formula, space group, case, theory, remark, "C K-edge E0 (first inflection, FCH) [eV]", position of the first C K-edge XANES peak (full core hole) [eV], position of the carbon K-edge absorption maximum in the full core-hole (FCH) approximation [eV]
tetragonal LuFeC, P42/mmc, "element: C, hole: whole", "r2SCAN, with a whole hole", may be 1 to 2 eV off in a magnet with no gap, 283.0, 283.6, 287.3